* In3Al2GaSe4Te2, freestanding sheet: PET-OMat-S (machine-learned potential) energy of mixing from In3Ga3Se4Te2 and In3Al3Se4Te2 as such sheets 2.794 meV/atom